First-principles data

a-SiO$_{2}$ (4.1 OH/nm²), band of the symmetric Si-O stretch of O bonded to two Si (mixed with the rock of CH3 bonded to Si; motion of the slab's own bonds; 2 modes per cell) at the reacting site after the step O-H* + O-SiMe2(NMe2)* → (O)2SiMe2* + HNMe2 (earlier: SiMe2(NMe2)2 binds at O-H and loses NMe2 as HNMe2), A$_{cell}$ = 1.5 nm² by rev-vdW-DF2 (remark: one small patch, and a learned potential made the glass; the product may have lower forms) -> mean length of the stretching bonds 1.669 Å